Computed values

N_i at the (211) twin in C11b MoSi2, 1 solute atom per 0.85 nm²; RPBE (remark: not checked against measurements); segregation energy from an interstitial site in bulk MoSi2 (negative if bound) (most stable site): -1.91 eV